Simulation summary

r2SCAN+rVV10 predicts that the reaction SiH2(NEt2)2 → SiH(NEt2)2* + H* (SiH2(NEt2)2 = bis(diethylamino)silane) at a full inhibitor layer of butanethiol (bound by BuSH → C4H9S* + ½ H2; 5.7 per nm²), less one molecule per cell, on clean Ru(0001) (lateral cell area: 1.57 nm²) (remark: an unconfirmed saddle) has a d_TS(Si–H), reacting atoms of 2.10 Å and a d_TS(H–Ru), reacting atoms of 1.63 Å.
r2SCAN+rVV10 predicts that the reaction SiH3(NSi2H6) → SiH2(NSi2H6)* + H* at a full inhibitor layer of aniline (bound by aniline → C6H6N* + ½ H2; 2.7 per nm²) on clean W(110) (lateral cell area: 1.48 nm²) (remark: the inhibitors move aside, over an unknown barrier) has a d_TS(Si–H), reacting atoms of 2.22 Å, a d_TS(Si–W), reacting atoms of 2.48 Å and a d_TS(H–W), reacting atoms of 1.77 Å.